First-principles data

According to HSE06 on r2SCAN geometries, a Zn atom (bonded to 4 O at 1.90 to 2.04 Å) in amorphous In-Ga-Zn-O (In:Ga:Zn = 2:1:1) (defect-free, quenched sample 2) (remark: such values missed their lab check; a learned potential made the glass) has a zinc-67 quadrupolar coupling C_Q of 18.7 MHz. According to harmonic transition-state theory on rev-vdW-DF2, the reaction Al(CH3)2(Cp)* → Al(CH3)2* + (Cp)* on Al/Rh-terminated RhAl(110) (remark: this method missed its lab check on barriers; only an estimate, as no saddle converged) has a log₁₀ of the forward rate constant kf (s⁻¹) at 200 °C of 10.6, a log₁₀ of the forward rate constant kf (s⁻¹) at 300 °C of 11.2, a log₁₀ of the forward rate constant kf (s⁻¹) at 400 °C of 11.6, a 300 °C reverse rate constant per site at unit coverages, log10(k/s⁻¹) of 10.2 and a log10 of the reactive sticking probability at 300 °C of 0.0. According to scalar-relativistic r2SCAN, an isolated system of one neutral xenon atom and one neutral rhenium atom (lowest electronic state found, positive if the Re end is positive) has a dipole moment function μ(R) at R = 2.6 Å of -3.17 D, a dipole moment function μ(R) at R = 2.8 Å of -2.75 D, a dipole moment function μ(R) at R = 3 Å of -2.27 D, a dipole moment function μ(R) at R = 3.25 Å of -1.68 D, a dipole moment function μ(R) at R = 3.5 Å of -1.18 D and a dipole moment function μ(R) at R = 3.75 Å of -0.77 D. According to rev-vdW-DF2//r2SCAN+rVV10, SiMe3(NMe2) adsorbed on fluorinated bixbyite Y2O3(111), with 3.1 bridging F per nm² (coverage 0.52 per nm², intact) (remark: not checked against measurements) has an adsorption energy, defined as E(adsorbate/surface) − E(surface) − E(free adsorbate) of -1.01 eV. At the scalar-relativistic r2SCAN level, an isolated pair of neutral Nb and La atoms (lowest electronic state found, relative to the separate atoms) (remark: not checked against measurements; r2SCAN's free La atom has a configuration that isn't the lowest in CCSD(T)) shows an energy relative to the separated atoms at R = 1.8 Å of 3.009 eV, an energy relative to the separated atoms at R = 2 Å of -1.513 eV and an energy relative to the separated atoms at R = 2.2 Å of -2.732 eV. According to rev-vdW-DF2, atomic F adsorbed on Ir(211) precovered with 16.4 B per nm² (1.09 nm² cell) (remark: this method missed its lab check on clean surfaces) has an energy of adsorption (negative = exothermic) of -5.55 eV and a change in E_ads with respect to the pristine surface (positive = less strongly bound) of -1.30 eV. At the r2SCAN+rVV10 level, GaN with dual cation substitution by Sr (8.33%) and Zr (8.33%) in the layered-hexagonal (h-BN-type) phase, layers held planar (stress-free, one quasi-random Ga40Sr4Zr4N48 cell) (remark: the same calculation in HSE06 missed its lab check) shows a calculated band-gap energy (counting any defect levels) of 1.47 eV. At the r2SCAN meta-GGA level, the fcc Ir(111) / Rh2Si-terminated MnP-type RhSi(101) junction (listed from the bottom up, matched at 12:3 surface cells, strained by up to 1.8%, close-packed rows parallel) (remark: an idealized interface) shows a d⊥ between lower Ir and upper RhSi of 2.45 Å, a d_min(Ir–Si) across the lower Ir/upper RhSi interface of 2.32 Å and a d_min(Ir–Rh) across the lower Ir/upper RhSi interface of 2.70 Å. At the r2SCAN+rVV10 level, single K atom on free-standing ML 1H-MoS2 with one empty S column (where it lands) (remark: this method missed its lab check) shows a perpendicular distance from the mid-plane of the sheet of 3.32 Å. At the HSE06 on r2SCAN geometries level, an O atom (bonded to 1 In, 1 Ga and 2 Zn; 3.56 Å from the defect) at interstitial H (charge -1; as a hydroxyl; nearest metals Ga at 2.4 Å, In at 2.6 Å, Zn at 2.7 Å, In at 2.7 Å and In at 2.9 Å) in amorphous In-Ga-Zn-O (In:Ga:Zn = 3:1:2) (remark: such values missed their lab check; a learned potential made the glass; metals trap two of the electrons, and in HSE06 such forms are almost never as stable as charge +1; includes a lasting rearrangement of the glass) shows an electric quadrupole coupling constant C_Q of the O-17 nucleus of -2.09 MHz. At the HSE06 ΔSCF on r2SCAN+rVV10 geometries level, a surface Al atom (bonded to 4 O, and to O of the adsorbate; 3.2 Å below the adsorbate-free surface's top heavy atom; one of 2 alike) beside reacted MeCHO (bonded to the surface, from which H2O came loose) on non-crystalline Al2O3 carrying 7.2 OH per nm² of surface (coverage 0.90 per nm²) (remark: one small patch, and a learned potential made the glass; the surface is metastable, as it has a lower form; its calibration, in a metal, may not carry over; other products may be lower) shows an Al 2p3/2 core-electron binding energy (CEBE) from the adsorbate-free substrate's vacuum level on a scale anchored to one measured line of 79.70 eV. At the HSE06 on r2SCAN+rVV10 geometries level, Hf0.5Zr0.5O2 (Pca2₁) ((001) film at +3% biaxial strain, one quasi-random Hf16Zr16O64 cell, uniform polarization reversal with oxygen crossing the cation planes, through Pbcm) (remark: not checked against measurements) shows a ferroelectric switching barrier of 203.7 meV per formula unit.